DFT results

Formula & Symmetry & Functional & K$_{0}$ [GPa] \\
\hline
ordered PbS$_{0.8}$Te$_{0.2}$ & R-3m, No. 166 & PET-OMat-S (machine-learned potential) & 47 \\
MgCdZnO$_{3}$ & P2$_{1}$/m, No. 11 & SevenNet-l3i5+D3(BJ) (machine-learned potential) & 149 \\